| formula | space group | case | functional | remark | result |
|---|---|---|---|---|---|
| La6CN2O3 | C2/m | neutral La vacancy (next to 3 N and 3 O), 36-atom cell | hybrid DFT (HSE06) | - | density of states within about 0.4 eV of the Fermi level 0.161 states/eV per atom |
| CuGe3Pt4Y2 | P-4m2 | - | hybrid DFT (HSE06) | - | density of states within about 0.4 eV of the Fermi level 0.409 states/eV per atom |
| IS4Ti2Y | P4/mmm | (101) facet, 8.3 Å thick film | DFT-PBEsol | doubtful: the cells may differ in a second way, such as a distortion that only some of them made, so their differences needn't come from the stated change | surface energy 0.12 J/m² |
| AgW3 | Immm | - | DFT-PBEsol | - | bulk modulus 264 GPa |
| SSc5Se4 | I4/m | selenium-site tellurium (TeSe), 1 out of 12 | hybrid DFT (HSE06) | - | density of states within about 0.4 eV of the Fermi level 0.325 states/eV per atom |
| niobium ditelluride (NbTe2) | P6_3/mmc | - | HSE06+D3(BJ) | doubtful: it includes the strain energy of another functional's geometry | formation energy -0.50 eV per atom |
| LaNb2O6 | C2/m | (010) facet, 8.1 Å thick film | hybrid DFT (HSE06) | - | ionization potential 4.18 eV |
| Fe4Sn6Y | - | thin (001)-oriented layer, ~9 Å thick, indexed on the ordered crystal's axes, outermost Sn replaced by Si | DFT (r2SCAN) | doubtful | work function 4.88 eV |
| TiTaSb | I4/mmm | (001) surface, 7.1 Å film | DFT-PBEsol | - | surface energy 0.89 J/m² |
| ClCs5F4 | C2/m | - | DFT-PBEsol | without LO-TO splitting | highest zone-center phonon frequency 195 cm⁻¹ |
| Mg2Pb5S4Se3 | R3m | neutral Se interstitial, 42-atom cell, from the pure elements | DFT (r2SCAN) | - | formation energy 1.55 eV |
| chalcopyrite CuAlS2 | I-42d | Zr substituting for Al, 1 in 10 | r²SCAN+D3(BJ) | - | net spin moment of the cell 1 μB; largest spin moment on one atom 0.542 μB |
| O8SiSrV2 | P-3 | - | r²SCAN0 | - | calculated band gap 5.51 eV |
| BaSr2Zn | P4mm | (110) facet, 5.7 Å thick film | r²SCAN+SOC | - | work function 2.58 eV |
| CoZnZr | P-62m | (10-10) facet, 5.9 Å thick film | rVV10 | - | density of states within about 0.2 eV of the Fermi level 0.895 states/eV per atom |
| AsP | P3m1 | 2D form, number of layers: 2 | rVV10 | doubtful | electron affinity 4.91 eV |